First-principles data

Compound; Space group; System; Theory; Remark; E_surf [J m-2]
PtPd3Au2; No. 123; (110)-oriented surface, 11.9 Å thick film; HSE06 hybrid DFT; doubtful: it includes the strain energy of another functional's geometry; 1.4
SrAuP; No. 187; (11-20)-oriented surface, 6.4 Å thick film; DFT (PBEsol); -; 0.9
Mg2Zn3STe4; R3m; (11-20) surface, 8.6 Å film; DFT-LDA; -; 0.5
La2AuP2O; No. 12; (110)-oriented surface, 4.0 Å thick film; DFT (PBEsol); -; 1.0
Pd7Cu5; No. 12; (100)-oriented surface, 10.8 Å thick film; DFT (PBEsol); -; 1.9
Sc2HfIr3; P4/mmm; (110) surface, 8.8 Å film; PET-OMAD-S (machine-learned potential); -; 1.9
Nb2TiC3; No. 12; (010)-oriented surface, 14.0 Å thick film; HSE06 hybrid DFT; doubtful: it includes the strain energy of another functional's geometry; 3.6
La5YSb6; No. 12; (010)-oriented surface, 6.8 Å thick film; r2SCAN meta-GGA; -; 1.1
HfPdZn4; P4/mmm; (101) surface, 11.5 Å film; DFT-LDA; doubtful: it includes the strain energy of another functional's geometry; 1.8
ScCu3Ga2; No. 194; (10-10)-oriented surface, 10.7 Å thick film; HSE06 hybrid DFT; doubtful: it includes the strain energy of another functional's geometry; 1.5
AuCu; No. 166; (10-10)-oriented surface, 12.2 Å thick film; HSE06 hybrid DFT; doubtful: it includes the strain energy of another functional's geometry; 1.1
ScRuNiSi2; I-4m2; (100) surface, 7.7 Å film; SevenNet-0 (machine-learned potential); -; 1.6
Ru2CuAl3; No. 65; (010)-oriented surface, 12.5 Å thick film; HSE06 hybrid DFT; doubtful: it includes the strain energy of another functional's geometry; 2.3
Ca8Y; No. 139; (001)-oriented surface, 8.2 Å thick film; DFT (PBEsol); -; 0.5
Ta3W3Mo2; Immm; (010) surface, 11.3 Å film; HSE06 hybrid DFT; doubtful: it includes the strain energy of another functional's geometry; 3.2
ZrTa2SiC4; P3m1; (11-20) surface, 5.0 Å film; r2SCAN meta-GGA; doubtful: it includes the strain energy of another functional's geometry; 1.8